r2SCAN+rVV10 gives the reaction Ga(C2H5)3(g) → Ga(C2H5)2* + C2H5* (dissociative adsorption) at two bonded surface atoms (bare Si and bare Si) on otherwise H-passivated Si(110) surface (1.25 nm² cell) a length of the new Ga-Si bond in the product of 2.43 Å and a length of the new C-Si bond in the product of 1.91 Å.